Computed values

Formula  Functional  Remark  Result
amorphous Al47Y26Si14B13 oxynitride with 32% N  r2SCAN+rVV10  a learned potential made the glass  average BEC of Al 2.73 e; average BEC of B 1.93 e; average BEC of N -2.33 e; average BEC of O -2.07 e; average BEC of Si 3.07 e; average BEC of Y 3.64 e
non-crystalline TiGeHfLaOx (Ti:Ge:Hf:La = 36:31:26:7)  r2SCAN+rVV10  a learned potential made the glass  average BEC of Ge 3.81 e; average BEC of Hf 5.11 e; average BEC of La 4.40 e; average BEC of O -2.29 e; average BEC of Ti 4.68 e
non-crystalline ZnInSnGaOx (Zn:In:Sn:Ga = 46:26:15:13)  r2SCAN+rVV10  a learned potential made the glass  average BEC of Ga 2.96 e; average BEC of In 3.26 e; average BEC of O -2.10 e; average BEC of Sn 3.95 e; average BEC of Zn 2.15 e
amorphous Si93Zr7 oxide  r2SCAN+rVV10  a learned potential made the glass  average BEC of O -1.66 e; average BEC of Si 3.25 e; average BEC of Zr 4.16 e
amorphous Bi35Al19Te46 oxide  r2SCAN+rVV10  a learned potential made the glass  average BEC of Al 2.98 e; average BEC of Bi 4.20 e; average BEC of O -2.19 e; average BEC of Te 3.83 e
non-crystalline SiBAlOx (Si:B:Al = 57:24:19)  r2SCAN+rVV10  a learned potential made the glass; the cells have voids  average BEC of Al 2.66 e; average BEC of B 2.22 e; average BEC of O -1.61 e; average BEC of Si 3.22 e
amorphous In46Ge22Sn19Zn13 oxide  r2SCAN+rVV10  a learned potential made the glass  average BEC of Ge 3.58 e; average BEC of In 3.33 e; average BEC of O -2.06 e; average BEC of Sn 4.04 e; average BEC of Zn 2.19 e
non-crystalline TaZrOx (Ta:Zr = 58:42)  r2SCAN+rVV10  a learned potential made the glass  average BEC of O -2.54 e; average BEC of Ta 6.07 e; average BEC of Zr 5.42 e
non-crystalline AlSiO (atomic ratio Al:Si:O = 25:12.5:62.5)  r2SCAN+rVV10  a learned potential made the glass  average BEC of Al 2.79 e; average BEC of O -1.76 e; average BEC of Si 3.23 e
amorphous In91Mg9 oxide  r2SCAN+rVV10  a learned potential made the glass  average BEC of In 3.24 e; average BEC of Mg 2.08 e; average BEC of O -2.16 e
non-crystalline ZnZrGaSnOx (Zn:Zr:Ga:Sn = 49:28:16:7)  r2SCAN+rVV10  a learned potential made the glass  average BEC of Ga 3.02 e; average BEC of O -2.25 e; average BEC of Sn 3.95 e; average BEC of Zn 2.17 e; average BEC of Zr 4.96 e
amorphous Al50Hf50 oxynitride with 50% N  r2SCAN+rVV10  a learned potential made the glass  average BEC of Al 2.77 e; average BEC of Hf 4.55 e; average BEC of N -2.86 e; average BEC of O -2.40 e
non-crystalline SiLaOx (Si:La = 94:6)  r2SCAN+rVV10  a learned potential made the glass; the cells have voids  average BEC of La 3.61 e; average BEC of O -1.63 e; average BEC of Si 3.19 e
non-crystalline Si-Mg-O-N (cation ratio Si:Mg = 73:27, N/(N+O) = 0.73)  r2SCAN+rVV10  a learned potential made the glass  average BEC of Mg 2.12 e; average BEC of N -2.36 e; average BEC of O -2.02 e; average BEC of Si 3.14 e
non-crystalline SiBaBOx (Si:Ba:B = 76:17:7)  r2SCAN+rVV10  a learned potential made the glass  average BEC of B 2.13 e; average BEC of Ba 2.57 e; average BEC of O -1.67 e; average BEC of Si 3.18 e
non-crystalline Ge–Se–S (39 at.% Ge, 53 at.% Se and 8 at.% S)  r2SCAN+rVV10  a learned potential made the glass  average BEC of Ge 2.33 e; average BEC of S -1.74 e; average BEC of Se -1.45 e